Calculated properties

Calculations on the aqueous conversion of [RuF4(OH)(H2O)]⁻ (octahedral, triplet) to [RuF4(OH)(H2O)]⁻ (octahedral, singlet) with LC-ωPBE-D3(BJ)/SMD//B3LYP-D4 with no outer waters (remark: not checked against measurements) yield a standard Gibbs energy change at 25 °C of 87.0 kJ/mol.
Calculations on the aqueous conversion of [ReOF5(H2O)] (pentagonal bipyramidal, singlet) to [ReOF5] (octahedral, singlet) (balanced by liquid water) with PBE0-D3(BJ)/SMD//B3LYP-D4 with no outer waters (remark: not checked against measurements) yield a standard Gibbs energy change at 25 °C of -10.1 kJ/mol.